DFT results

DFT (r2SCAN) run on yttrium-doped wurtzite Al0.75Sc0.25N (16.7% of cation sites), single-domain (0001) epitaxial film, +3% biaxial strain, alloy modeled by one Al28Sc12Y8N48 SQS (remark: not checked against measurements) finished: piezoelectric stress constant e33 = 3.28 C m⁻², piezoelectric stress constant e31 = -0.63 C m⁻², piezoelectric stress constant e15 = -0.10 C m⁻², piezoelectric stress constant e31,f of a clamped thin film = -3.14 C m⁻²
r²SCAN+rVV10 run on wurtzite Al0.75Sc0.25N with Ca on 4.17% of the cation sites and Si on 4.17% of the cation sites, stress-free, one quasi-random Al32Sc12Si2Ca2N48 cell, single domain (remark: not checked against measurements) finished: piezoelectric stress constant e33 = 2.18 C m⁻², piezoelectric stress constant e31 = -0.69 C m⁻², piezoelectric stress constant e15 = -0.31 C m⁻², piezoelectric stress constant e31,f of a clamped thin film = -1.81 C m⁻²
DFT (r2SCAN) run on gadolinium-doped wurtzite GaN (8.33% of cation sites), single-domain (0001) epitaxial film, -2% biaxial strain, alloy modeled by one Ga44Gd4N48 SQS (remark: not checked against measurements) finished: piezoelectric stress constant e33 = 0.64 C m⁻², piezoelectric stress constant e31 = -0.61 C m⁻², piezoelectric stress constant e15 = -0.41 C m⁻², piezoelectric stress constant e31,f of a clamped thin film = -0.81 C m⁻²
DFT-PBEsol run on lanthanum-doped wurtzite GaN (33.3% of cation sites), single-domain (0001) epitaxial film, +3% biaxial strain, alloy modeled by one Ga32La16N48 SQS (remark: not checked against measurements) finished: piezoelectric stress constant e33 = 1.31 C m⁻², piezoelectric stress constant e31 = -0.74 C m⁻², piezoelectric stress constant e15 = -0.47 C m⁻², piezoelectric stress constant e31,f of a clamped thin film = -1.38 C m⁻²
r²SCAN+rVV10 run on wurtzite GaN with Sb on 8.33% of the cation sites, stress-free, one quasi-random Ga44Sb4N48 cell, single domain (remark: not checked against measurements) finished: piezoelectric stress constant e33 = 0.16 C m⁻², piezoelectric stress constant e31 = 0.03 C m⁻², piezoelectric stress constant e15 = -0.28 C m⁻², piezoelectric stress constant e31,f of a clamped thin film = -0.02 C m⁻²
DFT (LDA) run on Pca2₁ HfO2 with 3.12% Mg on cation sites, compensated by vacancies on 1.56% of O sites, one Hf31MgO63 quasi-random supercell as a single-domain (001) film, equibiaxial strain of 0%, Voigt axes set with 1 on the long axis and 3 on the polarization vector counted from the fluorite structure (remark: not checked against measurements) finished: piezoelectric stress constant e33 = -1.33 C m⁻², piezoelectric stress constant e31 = -1.12 C m⁻², piezoelectric stress constant e32 = -1.31 C m⁻², piezoelectric stress constant e15 = -0.15 C m⁻², piezoelectric stress constant e24 = 0.69 C m⁻²
DFT (LDA) run on polar orthorhombic (space group No. 29) ZrO2 with Sn on 3.12% of cation sites and uncompensated V_O on 1.56% of the O sublattice, 0 GPa, Zr31SnO63 quasirandom supercell, single configuration, single domain, 1-axis on the long axis, 3-axis on the polarization vector as defined from cubic fluorite (remark: not checked against measurements) finished: piezoelectric stress constant e33 = -1.67 C m⁻², piezoelectric stress constant e31 = -1.24 C m⁻², piezoelectric stress constant e32 = -1.86 C m⁻², piezoelectric stress constant e15 = -0.20 C m⁻², piezoelectric stress constant e24 = 0.77 C m⁻²
DFT (r2SCAN) run on Pca2₁ Hf0.5Zr0.5O2 with 6.25% Al on cation sites, compensated by vacancies on 1.56% of O sites, one Hf15Zr15Al2O63 quasi-random supercell as a single-domain (001) film, equibiaxial strain of +1%, Voigt axes set with 1 on the long axis and 3 on the polarization vector counted from the fluorite structure (remark: not checked against measurements) finished: piezoelectric stress constant e33 = -1.43 C m⁻², piezoelectric stress constant e31 = -2.39 C m⁻², piezoelectric stress constant e32 = -1.59 C m⁻², piezoelectric stress constant e15 = -0.44 C m⁻², piezoelectric stress constant e24 = 0.85 C m⁻²
hybrid DFT (HSE06) run on Ga and La co-doped wurtzite AlN (8.33% and 8.33% of cation sites, respectively), fully relaxed, single Al40Ga4La4N48 SQS, single domain (remark: not checked against measurements) finished: piezoelectric stress constant e33 = 1.49 C m⁻², piezoelectric stress constant e31 = -0.54 C m⁻², piezoelectric stress constant e15 = -0.47 C m⁻², piezoelectric stress constant e31,f of a clamped thin film = -1.03 C m⁻²
r²SCAN+rVV10 run on boron-doped wurtzite GaN (4.17% of cation sites), single-domain (0001) epitaxial film, 0% biaxial strain, alloy modeled by one Ga46B2N48 SQS (remark: not checked against measurements) finished: piezoelectric stress constant e33 = 0.74 C m⁻², piezoelectric stress constant e31 = -0.42 C m⁻², piezoelectric stress constant e15 = -0.28 C m⁻², piezoelectric stress constant e31,f of a clamped thin film = -0.60 C m⁻²
DFT (r2SCAN) run on Zn and Hf co-doped wurtzite AlN (16.7% and 16.7% of cation sites, respectively), fully relaxed, single Al32Zn8Hf8N48 SQS, single domain (remark: not checked against measurements) finished: piezoelectric stress constant e33 = 2.03 C m⁻², piezoelectric stress constant e31 = -0.63 C m⁻², piezoelectric stress constant e15 = -0.28 C m⁻², piezoelectric stress constant e31,f of a clamped thin film = -1.55 C m⁻²
r²SCAN+rVV10 run on scandium-doped wurtzite AlN (27.1% of cation sites), single-domain (0001) epitaxial film, +1% biaxial strain, alloy modeled by one Al35Sc13N48 SQS (remark: not checked against measurements) finished: piezoelectric stress constant e33 = 2.58 C m⁻², piezoelectric stress constant e31 = -0.70 C m⁻², piezoelectric stress constant e15 = -0.20 C m⁻², piezoelectric stress constant e31,f of a clamped thin film = -2.24 C m⁻²
DFT-PBEsol run on gadolinium-doped wurtzite AlN (8.33% of cation sites), single-domain (0001) epitaxial film, +3% biaxial strain, alloy modeled by one Al44Gd4N48 SQS (remark: not checked against measurements) finished: piezoelectric stress constant e33 = 2.42 C m⁻², piezoelectric stress constant e31 = -0.54 C m⁻², piezoelectric stress constant e15 = -0.16 C m⁻², piezoelectric stress constant e31,f of a clamped thin film = -1.64 C m⁻²
DFT-PBEsol run on Hf0.5Zr0.5O2 (polar orthorhombic, Pca2_1) with Al on 6.25% of cation sites and O-site vacancies of which 1.56% of O sites are compensating and 3.12% uncompensated, 0 GPa, Hf15Zr15Al2O61 quasirandom supercell, single configuration, single domain, 1-axis on the long axis, 3-axis on the polarization vector as defined from cubic fluorite (remark: not checked against measurements) finished: piezoelectric stress constant e33 = -1.32 C m⁻², piezoelectric stress constant e31 = -1.40 C m⁻², piezoelectric stress constant e32 = -1.13 C m⁻², piezoelectric stress constant e15 = -0.22 C m⁻², piezoelectric stress constant e24 = 0.91 C m⁻²
DFT (LDA) run on Be and Ti co-doped wurtzite AlN (25% and 25% of cation sites, respectively), fully relaxed, single Al24Be12Ti12N48 SQS, single domain (remark: not checked against measurements; linear only in small strains) finished: piezoelectric stress constant e33 = 3.58 C m⁻², piezoelectric stress constant e31 = -0.48 C m⁻², piezoelectric stress constant e15 = -0.06 C m⁻², piezoelectric stress constant e31,f of a clamped thin film = -3.00 C m⁻²
DFT (LDA) run on orthorhombic (oIII, Pca2_1) ZrO2 with 4.69% of its oxygen sites left vacant without charge compensation, at zero stress, Zr32O61 supercell without domain walls, tensor axes: 1 long axis, 3 along P (P = 0 in fluorite) (remark: not checked against measurements) finished: piezoelectric stress constant e33 = -2.39 C m⁻², piezoelectric stress constant e31 = -1.05 C m⁻², piezoelectric stress constant e32 = -1.64 C m⁻², piezoelectric stress constant e15 = -0.17 C m⁻², piezoelectric stress constant e24 = 0.74 C m⁻²
DFT-PBEsol run on Pca2₁ HfO2 with 18.8% In on cation sites, compensated by vacancies on 4.69% of O sites, 0 GPa, Hf26In6O61 quasirandom supercell, single configuration, single domain, 1-axis on the long axis, 3-axis on the polarization vector as defined from cubic fluorite (remark: not checked against measurements; functionals disagree widely) finished: piezoelectric stress constant e33 = 0.11 C m⁻²
DFT-PBEsol run on Ca and Zr co-doped wurtzite AlN (16.7% and 16.7% of cation sites, respectively), single-domain (0001) epitaxial film, +3% biaxial strain, alloy modeled by one Al32Ca8Zr8N48 SQS (remark: not checked against measurements) finished: piezoelectric stress constant e33 = 2.80 C m⁻², piezoelectric stress constant e31 = -0.50 C m⁻², piezoelectric stress constant e15 = -0.14 C m⁻², piezoelectric stress constant e31,f of a clamped thin film = -2.50 C m⁻²
DFT (LDA) run on polar orthorhombic (Pca21) HfO2 with Ca on 3.12% of the cation sites and compensating vacancies on 1.56% of the O sites, (001) film at +1% biaxial strain, one quasi-random Hf31CaO63 cell, single domain, axis 1 the long one and 3 along the polarization as counted from fluorite (remark: not checked against measurements) finished: piezoelectric stress constant e33 = -1.62 C m⁻², piezoelectric stress constant e31 = -1.46 C m⁻², piezoelectric stress constant e32 = -1.40 C m⁻², piezoelectric stress constant e15 = -0.25 C m⁻², piezoelectric stress constant e24 = 0.59 C m⁻²
r²SCAN+rVV10 run on Zn and Ti co-doped wurtzite AlN (16.7% and 16.7% of cation sites, respectively), single-domain (0001) epitaxial film, +1% biaxial strain, alloy modeled by one Al32Zn8Ti8N48 SQS (remark: not checked against measurements) finished: piezoelectric stress constant e33 = 1.91 C m⁻², piezoelectric stress constant e31 = -0.48 C m⁻², piezoelectric stress constant e15 = -0.18 C m⁻², piezoelectric stress constant e31,f of a clamped thin film = -1.33 C m⁻²
DFT-PBEsol run on Pca2₁ HfO2 with 3.12% Ba on cation sites, compensated by vacancies on 1.56% of O sites, one Hf31BaO63 quasi-random supercell as a single-domain (111) film, equibiaxial strain of -3%, Voigt axes set with 1 on the long axis and 3 on the polarization vector counted from the fluorite structure (remark: not checked against measurements) finished: piezoelectric stress constant e33 = -2.26 C m⁻², piezoelectric stress constant e31 = -1.21 C m⁻², piezoelectric stress constant e32 = -1.94 C m⁻², piezoelectric stress constant e15 = -0.12 C m⁻², piezoelectric stress constant e24 = 0.70 C m⁻²
r²SCAN+rVV10 run on wurtzite-type Al0.75Sc0.25N containing O at 6.25% of anion sites and charge-balancing cation vacancies at 2.08% of cation sites, single-domain (0001) epitaxial film, +1% biaxial strain, alloy modeled by one Al35Sc12N45O3 SQS (remark: not checked against measurements) finished: piezoelectric stress constant e33 = 2.30 C m⁻², piezoelectric stress constant e31 = -0.62 C m⁻², piezoelectric stress constant e15 = -0.20 C m⁻², piezoelectric stress constant e31,f of a clamped thin film = -1.82 C m⁻²
DFT-PBEsol run on layer-ordered wurtzite GaN with Sc on 50% of cation sites, all in every second (0001) cation layer, variable-cell relaxation to zero stress, Ga24Sc24N48 supercell, single-domain state (remark: not checked against measurements) finished: piezoelectric stress constant e33 = 1.65 C m⁻², piezoelectric stress constant e31 = -0.40 C m⁻², piezoelectric stress constant e15 = -0.30 C m⁻², piezoelectric stress constant e31,f of a clamped thin film = -1.42 C m⁻²
r²SCAN+rVV10 run on yttrium-doped wurtzite GaN (8.33% of cation sites), single-domain (0001) epitaxial film, -1% biaxial strain, alloy modeled by one Ga44Y4N48 SQS (remark: not checked against measurements) finished: piezoelectric stress constant e33 = 0.96 C m⁻², piezoelectric stress constant e31 = -0.60 C m⁻², piezoelectric stress constant e15 = -0.39 C m⁻², piezoelectric stress constant e31,f of a clamped thin film = -0.91 C m⁻²